According to LDA, SiSe (silicon monoselenide) [Cmc2₁, No. 36] has a theoretical bandgap of 0.37 eV.